Simulation summary

* oxidative addition reaction Ru(CO)4 + H2S → RuH(SH)(CO)4 in the gas phase: transition-state theory with Eckart tunneling on PBE0-D3(BJ)//ωB97X-D3(BJ) (remark: the same calculation in ωB97M-V missed its lab check on rates; overstated, as the saddle lies below the reactants; may be far slower at low pressure) log10 k_HPL at 100 °C (k in cm³/molecule/s) -9.8, log10 k_HPL at 200 °C (k in cm³/molecule/s) -10.4, log10 k_HPL at 300 °C (k in cm³/molecule/s) -10.9, log10 k_HPL at 400 °C (k in cm³/molecule/s) -11.2